Calculated properties

crystal & space group & system & theory & net spin moment [Bohr magnetons per atom] \\
\hline
orthorhombic Gd$_2$VAsO$_8$ & Pmma & 2 + 2 superlattice & HSE06 & 1.2 \\